According to r²SCAN, Ni2ZrP2 (#139) (-1% biaxial strain in the (100) plane) has a c of 9.364 Å, a mass density of 7.055 g/cm^3, a mean nearest-neighbor separation of 2.332 Å, a shortest bond length from Ni to its first coordination sphere of 2.207 Å, a largest Ni–ligand distance in the first coordination shell of 2.227 Å and a strain perpendicular to the (100) plane of 0.776 %. According to optB88-vdW, Au2Ag2Nb (#8) (remark: doubtful: it includes the strain energy of another functional's geometry) has an alloy formation enthalpy from the I4/m parent compounds NbAu4 and NbAg4 of -55.69 meV atom⁻¹.